DFT-PBEsol run on YAuZn₄(11-20) slab in P6/mmm, no. 191, 8.8 Å slab (remark: doubtful: it includes the strain energy of another functional's geometry) finished: surface energy = 1.64 J m-2